First-principles data

With DFT (r2SCAN), we obtain for a Na_K center in Rb2KAg3Sb2 (R-3m, no. 166) (1 in 4) a substitution energy of 0.74 eV.
Calculations on a Ti_Si center in B20 NiSi (P213, no. 198) (1 in 16) with PET-OMat-S (machine-learned potential) yield a substitution energy of -0.98 eV.
With hybrid DFT (HSE06), we obtain for an Al_Ga center in Ti2GaN (P63/mmc, no. 194) (1 in 8) a density of states within about 0.4 eV of the Fermi level of 0.311 states/eV per atom.
With MS-PBEl, we obtain for a Si_S center in Cu3AsS4 (P-43m, no. 215) (1 in 16) (remark: doubtful: it includes the strain energy of another functional's geometry) a substitution energy of 1.61 eV.
Calculations on MgSc2GeO6 (R3, no. 146) with hybrid DFT (HSE06) yield a formation energy of -2.93 eV/atom.
Calculations on Ba3Ga2Ge2 (Immm, no. 71) with PET-OMat-S (machine-learned potential) yield a lowest optical phonon at the zone centre (negative if imaginary) of 48.26 cm⁻¹.
Calculations on an As_Sb center in Mg8LaSb6 (R-3, no. 148) (1 in 12) with DFT (r2SCAN) yield a density of states within about 0.4 eV of the Fermi level of 0.225 states/eV per atom.
With hybrid DFT (HSE06), we obtain for a neutral Ga-on-In antisite (site 3 of 3) in Sc3In3Ga2N8 (Cm) (48-atom cell, from the pure elements) (remark: doubtful: it includes the strain energy of another functional's geometry) a formation energy of -0.67 eV.